Computed values

Formula	System	Functional	Remark	Bader charge on Ru in the ground state [e]	q_Bader(Ru) with the core hole (hole charge included) [e]
Ru(0001) fully covered with fcc-site H	surface Ru atom (bonded to 2 H and 9 Ru; level with the adsorbate-free surface's top heavy atom) beside reacted O3 (split into H2O2 (with H2 from the slab, on Ru) and O (on Ru)), coverage 0.99 per nm²	r²SCAN on r²SCAN+rVV10 geometries	other products may be lower	0.10	-0.21